## amorphous InGaZnO₄ with a low mass density of 5.24 g cm⁻³, Zn atom (bonded to 3 O; 3.87 Å from the defect) at interstitial H (charge -1; as H on metal; nearest metals Zn at 1.6 Å, Zn at 1.8 Å, Zn at 3.3 Å, Ga at 3.4 Å and Ga at 3.7 Å)
r²SCAN results
remark: such values missed their lab check; a learned potential made the glass; usually not the lowest form at this charge
⁶⁷Zn C_Q: 47.1 MHz
EFG tensor asymmetry: 0.49